| Formula | System | Theory | Remark | net per-cycle Mo growth at 100 °C [atoms/nm²] |
|---|---|---|---|---|
| thermal ALD cycle Mo(C<sub>6</sub>H<sub>6</sub>)<sub>2</sub> / purge / CH<sub>3</sub>OH / purge for Mo on Mo(110) | doses: 10 Pa for 2 s then 100 Pa for 10 s, with 5 s purges | a mean-field microkinetic model on rev-vdW-DF2 (worse than guessing on published processes) | this model missed its lab check; the model has no sink for the precursor's carbon, so any that stays limits growth; saturation is unsure, as dense layers rebuild the surface; by-products leave only because the model's crowding weakens their binding; self-limited growth, with solid C favoured | 16 |